Computed values

compound; symmetry; theory; remark; result
CeNaFr₂I₆; No. 225; r2SCAN+U; -; "magnitude of the spin contribution to the cerium magnetic moment in the presence of SOC 1.02 Bohr magnetons; net spin moment with SOC 0.99 μB per formula unit"
InCe₃K₃S₈; No. 166; r2SCAN+rVV10; -; formation energy -1.82 eV per atom
KPuO₆As; No. 2; DFT (r2SCAN); -; "dNN(As–O) 1.68 Å; dNN(Pu–O) 1.75 Å; dNN(K–O) 2.66 Å"
RuCuCsF₆; No. 15; r2SCAN shifted to the HSE06 gap; -; "static refractive index n(0) 1.81; high-frequency relative permittivity 3.27; n(589 nm) 2.20; birefringence Δn at long wavelengths 0.176; birefringence at 589 nm 0.565; direct absorption onset at α = 1 μm⁻¹ 2.38 eV"
Ni₅Si; No. 38; DFT (r2SCAN); -; "Ni 3d orbital occupancy per atom 8.9; normalized first moment of the occupied Ni 3d projected density of states about EF -2.22 eV; Si 3p orbital occupancy per atom 3.1; normalized first moment of the occupied Si 3p projected density of states about EF -5.43 eV"
GaMg₂LaSi; No. 107; DFT (r2SCAN); -; "avg. Bader charge (La) 1.39 e; avg. Bader charge (Mg) 1.46 e; avg. Bader charge (Ga) -2.10 e; avg. Bader charge (Si) -2.21 e"
Ru₄MnNb₃; No. 47; DFT (r2SCAN); -; "Nb 4d orbital occupancy per atom 4.0; normalized first moment of the occupied Nb 4d projected density of states about EF -3.60 eV; Mn 3d orbital occupancy per atom 5.5; normalized first moment of the occupied Mn 3d projected density of states about EF -3.11 eV; Ru 4d orbital occupancy per atom 7.3; normalized first moment of the occupied Ru 4d projected density of states about EF -3.32 eV"
Pt₃RhNi₂; No. 123; DFT (r2SCAN); -; "real part of the dielectric function at 633 nm -18; ε″(633 nm) 24"
Mg3Sb; Pm-3m; DFT (r2SCAN); -; "lightness in the CIE L*a*b* color space 78; CIE 1976 a* coordinate 11; colour coordinate b* -8; CIELAB chroma 13"
Zn₆CuPdBa₂; No. 225; DFT (r2SCAN); -; formation energy -0.22 eV per atom
(NH4)4(HTeOF3)(HTeSO5F3)(SO4); P1; r2SCAN+rVV10 shifted to the HSE06 gap; -; "static refractive index n(0) 1.59; high-frequency relative permittivity 2.54; n(589 nm) 1.61; birefringence Δn at long wavelengths 0.053; birefringence at 589 nm 0.060; Abbe number 52"
HoBaIO₆; No. 149; r2SCAN shifted to the HSE06 gap; 4f levels left out; "direct absorption onset at α = 1 μm⁻¹ 4.99 eV; theoretical onset energy in excess of the band gap Eg 0.86 eV; direct absorption onset at α = 10 μm⁻¹ 5.40 eV; direct absorption coefficient at 589 nm 0.00 per μm; ideal solar cell efficiency for a 0.5 μm thick absorber with direct absorption only 0.0 %"
NaFePO₄F; No. 60; r2SCAN+U; -; theoretical E_gap 2.67 eV
MgPdTeO6; P-31c; r2SCAN shifted to the HSE06 gap; -; "static refractive index n(0) 2.21; high-frequency relative permittivity 4.89; n(589 nm) 2.31; birefringence Δn at long wavelengths 0.250; birefringence at 589 nm 0.294; Abbe number 16"
BaSn2O3; C2/c; DFT (r2SCAN); -; "⟨V_Bader⟩(Ba) 26.0 Å^3; ⟨V_Bader⟩(Sn) 25.3 Å^3; ⟨V_Bader⟩(O) 16.3 Å^3"
BaNd2ZnO5; I4/mcm; DFT (r2SCAN); -; "C11 211 GPa; C12 95.1 GPa; C13 76.8 GPa; C33 237 GPa; C44 68.4 GPa; C66 71.8 GPa"
C₁₆H₂₈Cl₆MnN₄; No. 2; r2SCAN+rVV10; -; saturation magnetization 0.10 T
CoBi₃O₆; No. 36; r2SCAN+U; -; "largest spin magnetic moment in an atom-centered sphere 2.75 Bohr magnetons; energy by which the best altermagnetic configuration is favored over the best non-altermagnetic one -2.0 meV per magnetic atom"
C3H8NO5P; P21/c; r2SCAN+rVV10; -; "avg. Bader charge (C) 0.55 e; avg. Bader charge (H) 0.35 e; avg. Bader charge (P) 3.68 e; avg. Bader charge (O) -1.40 e; avg. Bader charge (N) -1.14 e"
RuGaCu₂O₄; No. 164; DFT (r2SCAN); -; "⟨V_Bader⟩(Cu) 14.3 Å^3; ⟨V_Bader⟩(Ga) 7.0 Å^3; ⟨V_Bader⟩(Ru) 11.3 Å^3; ⟨V_Bader⟩(O) 10.6 Å^3"
SnAu₉Ag₂; No. 123; DFT (r2SCAN); -; formation energy -0.03 eV per atom
Al₃InZn₄Sr₂; No. 115; DFT (r2SCAN); -; "450 nm reflectance 53 %; 550 nm reflectance 58 %; 633 nm reflectance 53 %; 650 nm reflectance 51 %"
Zr₃CrIn₃S₈; No. 11; DFT (r2SCAN); -; average volume per atom 23.9 Å^3/atom
NiFe₂B; No. 82; r2SCAN with spin–orbit coupling; -; "orbital contribution to the Ni magnetic moment with spins oriented along the c axis 0.035 Bohr magnetons; Ni orbital moment for magnetization along the a axis 0.036 Bohr magnetons"